crystal; space group; system; functional; remark; result
Fe7Al; Fm-3m; -; r²SCAN; doubtful; average volume per atom 12.1 Å^3/atom
CuNi3Au3In3; P3m1; -; SevenNet-l3i5 (machine-learned potential); -; bulk modulus B 102 GPa
ordered Ta0.5Nb0.5N; Imm2; -; SCAN; -; electron band mass 0.47 m_e
Co2PdSiO4; Fmm2; +3% biaxial strain in the (001) plane; r²SCAN+rVV10; -; highest spin moment of any atom 2.551 Bohr magnetons